(110) face of W carrying half a monolayer of O adatoms in threefold hollows with 2×1 periodicity, following adsorptive uptake of 14.2 F per nm², periodic surface cell, 1.13 nm² in area
functional: r2SCAN+rVV10
remark: a rebuilt layer, which a real surface needn't reach; from a provisional projection
mean ICOHP before surface modification of the W–O and W–W backbonds that stay unbroken (surface W that binds 1 of the added F atoms): -2.68 eV
mean back-bond ICOHP after the modification step for surface tungsten bearing 1 added F (intact bonds to oxygen and tungsten only): -2.71 eV